Crystal	Case	Theory	Remark	Attractive force drawing Cu back to the surface after 13.96 fs [eV/Å]	Attractive force drawing Cu back to the surface after 28.53 fs [eV/Å]	Attractive force drawing Cu back to the surface after 43.4 fs [eV/Å]	Attractive force drawing Cu back to the surface after 60.38 fs [eV/Å]	Attractive force drawing Cu back to the surface after 79.55 fs [eV/Å]	Attractive force drawing Cu back to the surface after 103.18 fs [eV/Å]
clean Cu(110)	recoil ejection of Cu from the surface, cell 0.72 nm², 0 K, top Cu atom (the highest in the slab, 7 Cu-Cu bonds to the surface) recoiling with 10.89 eV at 50° from the outward normal, azimuth random and open, single trajectory	r²SCAN molecular dynamics	may be off, as the trajectory didn't conserve energy well	0.51	1.20	1.37	1.26	1.65	1.36